We ran ωB97M-V//ωB97X-D3(BJ) on electron-impact production of I⁺ from gaseous BaI with neutral Ba and 2 free electrons in the final state (remark: not checked against measurements; the neutral has a lower form) and found that its thermochemical threshold at 0 K is 13.38 eV.